{"formula": "TbFeP2", "sg": "P4/nmm", "xc": "PBE", "enthalpy of formation [eV atom⁻¹]": -1.00}
{"formula": "ReTe2 (rhenium ditelluride)", "sg": "P-3m1", "xc": "PET-OMat-S (machine-learned potential)", "remark": "doubtful: it includes the strain energy of another functional's geometry", "enthalpy of formation [eV atom⁻¹]": 0.28}
{"formula": "ordered LuTa0.5Nb0.5O4", "sg": "P2", "xc": "SCAN", "remark": "doubtful: it includes the strain energy of another functional's geometry", "enthalpy of formation [eV atom⁻¹]": -3.46}
{"formula": "PbZnTe2", "sg": "R-3m", "xc": "PBEsol", "enthalpy of formation [eV atom⁻¹]": -0.24}
{"formula": "RhRuAl2", "sg": "P4/mmm", "xc": "LAK", "remark": "doubtful: it includes the strain energy of another functional's geometry", "enthalpy of formation [eV atom⁻¹]": -0.99}
{"formula": "Ga4Al3N7", "sg": "R3m", "xc": "rSCAN", "remark": "doubtful: it includes the strain energy of another functional's geometry", "enthalpy of formation [eV atom⁻¹]": -1.11}
{"formula": "ordered ZrSi0.5Ge0.5", "sg": "Pmmm", "xc": "PBE", "remark": "doubtful: it includes the strain energy of another functional's geometry", "enthalpy of formation [eV atom⁻¹]": -0.57}
{"formula": "ordered NiSi0.25Ge0.75", "sg": "R3", "xc": "PBE", "enthalpy of formation [eV atom⁻¹]": -0.21}
{"formula": "magnesium aluminum oxide spinel", "sg": "Fd-3m", "xc": "PBEsol", "enthalpy of formation [eV atom⁻¹]": -3.05, "measured": "formation enthalpy = -2299.9 kJ/mol, or -3.4053 eV/atom (spinel)"}
{"formula": "IrTe2 (iridium ditelluride)", "sg": "P-3m1", "xc": "rev-vdW-DF2", "enthalpy of formation [eV atom⁻¹]": -0.23}
{"formula": "AlGa4P3As2", "sg": "R3m", "xc": "PET-OMat-S (machine-learned potential)", "enthalpy of formation [eV atom⁻¹]": -0.42}
{"formula": "SnZnTe2", "sg": "P-6m2", "xc": "rVV10", "enthalpy of formation [eV atom⁻¹]": -0.15}
{"formula": "GeSb2Se4", "sg": "R-3m", "xc": "LAK", "enthalpy of formation [eV atom⁻¹]": 0.14}
{"formula": "V3GeTe5Se", "sg": "Fmm2", "xc": "PET-MAD-S 1.6 (machine-learned potential)", "enthalpy of formation [eV atom⁻¹]": -0.22}
{"formula": "AlB3N3P", "sg": "Pmm2", "xc": "r2SCAN+D3(BJ)", "enthalpy of formation [eV atom⁻¹]": -0.63}
{"formula": "ScNbCS", "sg": "R3m", "xc": "PBEsol", "enthalpy of formation [eV atom⁻¹]": -1.17}
{"formula": "cinnabar-phase HgSe", "sg": "P3121", "xc": "PBEsol", "enthalpy of formation [eV atom⁻¹]": -0.11, "measured": "HgSe (F-43m): formation enthalpy = -59.5 kJ/mol, or -0.308 eV/atom (298 K)"}
{"formula": "Al2YSc3O9", "sg": "P3m1", "xc": "r2SCAN", "enthalpy of formation [eV atom⁻¹]": -3.37}
{"formula": "CuMgS2", "sg": "P-4m2", "xc": "PBE", "enthalpy of formation [eV atom⁻¹]": -0.71}
{"formula": "FeCo2Ni", "sg": "C2/m", "xc": "MACE-MPA-0 (machine-learned potential)", "enthalpy of formation [eV atom⁻¹]": 0.04}
{"formula": "WMoS2Se2", "sg": "Pm", "xc": "LDA", "remark": "doubtful: it includes the strain energy of another functional's geometry", "enthalpy of formation [eV atom⁻¹]": -0.87}
{"formula": "Ti3Co2Ni2Si5", "sg": "Pmm2", "xc": "PBE", "enthalpy of formation [eV atom⁻¹]": -0.56}
{"formula": "ordered Hg0.5Zn0.5Se0.5Te0.5", "sg": "R3m", "xc": "LDA", "remark": "doubtful: it includes the strain energy of another functional's geometry", "enthalpy of formation [eV atom⁻¹]": -0.27}
{"formula": "PtZnGe2", "sg": "P-3m1", "xc": "PBE", "enthalpy of formation [eV atom⁻¹]": -0.20}
{"formula": "AgSrAs", "sg": "P4_2/mmc", "xc": "PBEsol", "enthalpy of formation [eV atom⁻¹]": -0.52}
{"formula": "W4Se5Te3", "sg": "Cm", "xc": "PBE+D3(BJ)", "enthalpy of formation [eV atom⁻¹]": -0.36}
{"formula": "CoCuAg2", "sg": "P4/mmm", "xc": "LDA", "enthalpy of formation [eV atom⁻¹]": 0.31}
{"formula": "WTiSi2", "sg": "P-6m2", "xc": "PW91", "enthalpy of formation [eV atom⁻¹]": -0.25}
{"formula": "K6SbBi", "sg": "P-6m2", "xc": "PBE", "enthalpy of formation [eV atom⁻¹]": -0.40}
{"formula": "In2GaTe3", "sg": "Immm", "xc": "PBE", "enthalpy of formation [eV atom⁻¹]": -0.27}
{"formula": "SiC (silicon carbide)", "sg": "P3m1", "xc": "PBE", "enthalpy of formation [eV atom⁻¹]": 0.46, "measured": "SiC (β, cubic, F-43m): formation enthalpy = -65.3 kJ/mol (298 K)"}
{"formula": "RbAg3O2", "sg": "P-3m1", "xc": "r2SCAN+D3(BJ)", "remark": "doubtful: it includes the strain energy of another functional's geometry", "enthalpy of formation [eV atom⁻¹]": -0.39}